wolframite-type scandium niobate (P2/c), yttrium substitutional on scandium, 1 in 4; SOGGA11; ΔE_sub: -0.42 eV
Ti2Al (P63/mmc), neutral Ti vacancy (11-fold site), 36-atom cell; MVS; near-Fermi-level density of states (DOS, window half-width ≈ 0.4 eV): 0.958 states/eV per atom
GdY3Sc4O12 (Pm); HSE06; harmonic mean of the directional hole effective masses: 0.965 m_e; max. atomic spin moment m_s: 6.928 μB; mixing enthalpy with respect to Pnma GdScO3 and Pnma YScO3: 0.588 meV/atom
HfS (I41md), (110) surface, 13.1 Å film; HSE06 (remark: doubtful: it includes the strain energy of another functional's geometry); specific surface energy: 1.78 J/m^2
Rh4Co (R-3m), (11-20) face, 6.6 Å film; r²SCAN; net magnetization: 0.87 μB per atom
wurtzite-derived magnesium germanium nitride, vanadium substitutional on germanium, 1 in 8; SevenNet-l3i5 (machine-learned potential); ΔE_sub: -0.72 eV
Co2AsTe2 (P63/mmc), two-dimensional crystal, 3 layers; PBEsol+DMFT; highest long-lived on-site d-electron moment in the paramagnetic (PM) phase: 0.097 μB; largest unscreened (instantaneous) d-shell local moment: 1.351 μB; quasiparticle mass enhancement: 1.250
MnPt2Cu6 (C2/m), (001) face, 11.1 Å film; HSEsol (remark: not the ground state); theoretical energy band gap: 0.00 eV
Co11Pb4Si (Pm-3m); r²SCAN; net magnetization: 1.02 μB per atom
ScNiSn, (100)-oriented film, about 10 Å thick; HSE06; theoretical energy band gap: 0.00 eV
BaNiSe2O8 (R-3), phosphorus substitutional on oxygen (3-fold site), 1 in 32; r²SCAN; unit-cell parameter a: 5.079 angstrom; c: 22.80 angstrom; average distance from the dopant site to its nearest neighbor: 1.789 angstrom; ΔV/V (per-atom volumes): 2.345 %
Ga7NP2As4 (P1), neutral gallium-site vacancy (site 5 of 7), 28-atom cell, from the pure elements; GGA-PBEsol; formation energy: 3.68 eV
CrMoAs2 (Pmc21), (010) face, 12.5 Å film; r²SCAN; near-Fermi-level density of states (DOS, window half-width ≈ 0.2 eV): 0.742 states/eV per atom
tetragonal spinel GeCu2O4, nickel substitutional on copper, 1 in 8; BEEF-vdW (remark: not the ground state; doubtful: the moment doesn't fit the electron count, so bands are partly filled on this k-mesh); theoretical largest spacing between adjacent energy levels near the Fermi level: 0.409 eV; theoretical HOMO-LUMO energy gap ΔE_HL: 0.000 eV
RhMnNi2Se8 (C2/m); rVV10 (remark: not the ground state); mixing enthalpy with respect to P-3m1 RhNi3Se8 and P-3m1 RhMn3Se8: 12.43 meV/atom; ν_VRH: 0.323
Fe4PdNi7 (P-1); r²SCAN; unit-cell parameter a: 4.409 angstrom; length of lattice vector b: 5.037 angstrom; c: 6.627 angstrom; volumetric mass density: 8.973 g/cm^3; mean distance to the closest neighbouring atom: 2.447 angstrom; minimum nearest-neighbour distance: 2.402 angstrom
Ca2Pt2Cd (Immm); GGA-PBEsol; E_f: -0.79 eV per atom
2H-niobium disulfide, chlorine substitutional on sulfur, 1 in 16; r²SCAN (remark: doubtful: the cells may differ in a second way, such as a distortion that only some of them made, so their differences needn't come from the stated change); near-Fermi-level density of states (DOS, window half-width ≈ 0.4 eV): 0.556 states/eV per atom
LaZn2In (Pmma); WC; near-Fermi-level density of states (DOS, window half-width ≈ 0.4 eV): 0.488 states/eV per atom
ordered Sr1.25Ca0.75Si (Pm), tin substitutional on silicon (site 4 of 4), 1 in 8; GGA-PBEsol; theoretical largest spacing between adjacent energy levels near the Fermi level: 0.319 eV; theoretical HOMO-LUMO energy gap ΔE_HL: 0.319 eV
SnPtGe (F-43m), (110) face, 6.6 Å film; HSE06 (remark: doubtful); near-Fermi-level density of states (DOS, window half-width ≈ 0.2 eV): 0.367 states/eV per atom
Mg3Nb6O11 (P-3m1), lutetium substitutional on magnesium (6-fold site), 1 in 6; MACE-MPA-0 (machine-learned potential); ΔE_sub: -1.28 eV
TaCoCuAl (F-43m), (110) face, 8.4 Å film; OFR2; work function φ: 4.61 eV
TiTaMo2Co12 (P-6m2), neutral tantalum on the molybdenum site, 48-atom cell; r²SCAN; near-Fermi-level density of states (DOS, window half-width ≈ 0.4 eV): 0.858 states/eV per atom